AM05 gives Pd2Cu (P63/mmc) an average DOS within approximately ±0.2 eV of the Fermi level of 1.060 states/eV per atom.